Simulation summary

Task: estimate the PBEsol+DMFT at 600 K with a fixed double counting, paramagnetic result for Co2GeLi (#225) (double counting: fixed, bands: pbesol, kelvin: 600).
Answer: paramagnet's gap by DMFT 0.0 eV, mass enhancement by DMFT 1.47, electronic heat capacity coefficient γ by DMFT, per formula unit 5.7 mJ/(mol K²), paramagnet's largest lasting local moment along one axis by DMFT 0.15 μB and largest instantaneous local moment along one axis by DMFT 1.37 μB